AsGa2InSb2 in Cm | HSE06 hybrid DFT (remark: doubtful: it includes the strain energy of another functional's geometry) | formation energy -0.27 eV/atom
CdHg2S4Zn in Cm | HSE06 hybrid DFT | formation energy -0.55 eV/atom
AgGeInS2Te2 in C2 | DFT-LDA (remark: doubtful: it includes the strain energy of another functional's geometry) | formation energy -0.26 eV/atom
GaNbPd in I4mm | SevenNet-l3i5 (machine-learned potential) | formation energy -0.35 eV/atom
Ag6CuIn4Ni in Cm | SevenNet-0 (machine-learned potential) | formation energy -0.01 eV/atom
MoNb2Ru in P4/mmm | DFT-LDA | formation energy -0.23 eV/atom
C4Ta3V in Pm-3m | HSE06 hybrid DFT | formation energy -0.66 eV/atom
BaCu2Li in R3m | SOGGA (remark: doubtful: it includes the strain energy of another functional's geometry) | formation energy 0.10 eV/atom
YLuNi2Sb2 in P-4m2, 1 + 1 superlattice | r2SCAN meta-GGA | formation energy -0.98 eV/atom
MoRu2Si in P4/mmm | PET-OMAD-S (machine-learned potential) | formation energy -0.41 eV/atom
Au2Ga2LaZn in P-3m1 | DFT (PBEsol) | formation energy -0.54 eV/atom
CuHfInPt in F-43m | DFT (PBEsol) | formation energy -0.58 eV/atom
CdGeO3 in R-3c | DFT (PBEsol) | formation energy -1.46 eV/atom
Ba2O3Zn in Immm | HSE06 hybrid DFT | formation energy -2.19 eV/atom
Ag2BiCl6Tl in R3 | SG4 (remark: doubtful: it includes the strain energy of another functional's geometry) | formation energy -0.70 eV/atom
GaLaTe2 in Pmc21 | DFT-LDA | formation energy -1.12 eV/atom
BaF6Sn in R-3m | RPA@r²SCAN | formation energy -3.28 eV/atom
CuLa3N in P4/mmm | DFT (PBEsol) | formation energy -0.62 eV/atom
AlGe2LaPt in I4mm | SevenNet-l3i5 (machine-learned potential) | formation energy -0.83 eV/atom
SnPtS2Se2 in Imm2 | rev-vdW-DF2 | formation energy -0.41 eV/atom
CdF6Ga in R-3 | DFT (PBEsol) | formation energy -2.03 eV/atom
Al5Cu4Pt in P4/mmm | HSE06 hybrid DFT | formation energy -0.37 eV/atom
As2OS2 in Cmc21 | r²SCAN+D3(BJ) | formation energy -0.43 eV/atom
BaGa2S2Te2 in Cccm | r2SCAN meta-GGA | formation energy -1.15 eV/atom
Al3Au2Y in P6/mmm | HSE06 hybrid DFT (remark: doubtful: it includes the strain energy of another functional's geometry) | formation energy -0.65 eV/atom
V6PtCd in Pm-3 | HSE06 hybrid DFT (remark: doubtful: it includes the strain energy of another functional's geometry) | formation energy -0.09 eV/atom
CdHg2STe2 in C222 | SOGGA | formation energy -0.12 eV/atom
Ga5As3Se3 in Pmm2 | DFT (PBEsol) | formation energy -0.42 eV/atom
AlCo2Si2 in P-3m1 | AM05 | formation energy -0.64 eV/atom
N4NbV2Zr in Pmm2 | SCAN (remark: doubtful: it includes the strain energy of another functional's geometry) | formation energy -1.34 eV/atom
HfN2Zn in I-42d | HSE06 hybrid DFT (remark: doubtful: it includes the strain energy of another functional's geometry) | formation energy -0.96 eV/atom
O8SbV2Y in P2 | DFT (PBEsol) | formation energy -2.42 eV/atom